PdSc4 (I4/mmm, #139) was studied in r2SCAN+rVV10, where its a-axis plasma energy ħω_p equals 3.08 eV, its ω_p (E ∥ b) equals 3.08 eV, its ω_p,c equals 1.15 eV and its max. eigenvalue of the ω_p tensor equals 3.08 eV. Within r2SCAN+rVV10, NbTe3 (Cmcm) is found to have an a-axis plasma energy ħω_p of 4.42 eV, an ω_p (E ∥ b) of 1.50 eV, an ω_p,c of 2.75 eV and a max. eigenvalue of the ω_p tensor of 4.42 eV. TaTi3 (Fm-3m, #225) was studied in r2SCAN+rVV10, where its a-axis plasma energy ħω_p equals 4.92 eV, its ω_p (E ∥ b) equals 4.92 eV, its ω_p,c equals 4.92 eV and its max. eigenvalue of the ω_p tensor equals 4.92 eV. Within r2SCAN+rVV10, BiSn2In (Pmmn, #59) is found to have an a-axis plasma energy ħω_p of 7.73 eV, an ω_p (E ∥ b) of 7.23 eV, an ω_p,c of 6.89 eV and a max. eigenvalue of the ω_p tensor of 7.73 eV. SnI3 (R-3c) was studied in r2SCAN+rVV10, where its a-axis plasma energy ħω_p equals 1.73 eV, its ω_p (E ∥ b) equals 1.73 eV, its ω_p,c equals 1.64 eV and its max. eigenvalue of the ω_p tensor equals 1.73 eV. Within r2SCAN+rVV10, AuSb2 (Pa-3) is found to have an a-axis plasma energy ħω_p of 4.96 eV, an ω_p (E ∥ b) of 4.96 eV, an ω_p,c of 4.96 eV and a max. eigenvalue of the ω_p tensor of 4.96 eV. InZnN2 (I-42d, #122) was studied in r2SCAN+rVV10, where its a-axis plasma energy ħω_p equals 4.17 eV, its ω_p (E ∥ b) equals 4.17 eV, its ω_p,c equals 4.52 eV and its max. eigenvalue of the ω_p tensor equals 4.52 eV. Within r2SCAN+rVV10, Sn2SbSe (R-3m) is found to have an a-axis plasma energy ħω_p of 6.39 eV, an ω_p (E ∥ b) of 6.39 eV, an ω_p,c of 6.10 eV and a max. eigenvalue of the ω_p tensor of 6.39 eV. Bi3SnSb6 (R-3m, #166) was studied in r2SCAN+rVV10, where its a-axis plasma energy ħω_p equals 1.95 eV, its ω_p (E ∥ b) equals 1.95 eV, its ω_p,c equals 1.41 eV and its max. eigenvalue of the ω_p tensor equals 1.95 eV. Ag2Te3 (R-3m, #166) was studied in r2SCAN+rVV10, where its a-axis plasma energy ħω_p equals 5.76 eV, its ω_p (E ∥ b) equals 5.76 eV, its ω_p,c equals 5.89 eV and its max. eigenvalue of the ω_p tensor equals 5.89 eV. TiZrTe4 (P2/m, #10) was studied in r2SCAN+rVV10, where its a-axis plasma energy ħω_p equals 2.55 eV, its ω_p (E ∥ b) equals 2.41 eV, its ω_p,c equals 1.59 eV and its max. eigenvalue of the ω_p tensor equals 2.55 eV. Ca2AsS (R-3m) was studied in r2SCAN meta-GGA, where its a-axis plasma energy ħω_p equals 3.90 eV, its ω_p (E ∥ b) equals 3.90 eV and its ω_p,c equals 0.22 eV. RuTa2CsTe3 (P21/m, #11) was studied in r2SCAN meta-GGA, where its a-axis plasma energy ħω_p equals 0.14 eV, its ω_p (E ∥ b) equals 2.48 eV, its ω_p,c equals 0.16 eV and its maximum-to-median ratio of the three plasma frequency components, calculated with r2SCAN equals 8.3. Au3Sn2Sb (P63/mmc) was studied in r2SCAN+rVV10, where its a-axis plasma energy ħω_p equals 7.11 eV, its ω_p (E ∥ b) equals 7.11 eV, its ω_p,c equals 6.60 eV and its max. eigenvalue of the ω_p tensor equals 7.11 eV. Ge3SbTe2 (P-3m1) was studied in r2SCAN+rVV10, where its a-axis plasma energy ħω_p equals 6.64 eV, its ω_p (E ∥ b) equals 6.64 eV, its ω_p,c equals 6.20 eV and its max. eigenvalue of the ω_p tensor equals 6.64 eV. Ni8LaSr2CsP8 (P4/nmm, #129) was studied in r2SCAN meta-GGA, where its a-axis plasma energy ħω_p equals 5.05 eV, its ω_p (E ∥ b) equals 5.05 eV, its ω_p,c equals 0.27 eV and its ω_p,mid/ω_p,min equals 16.8.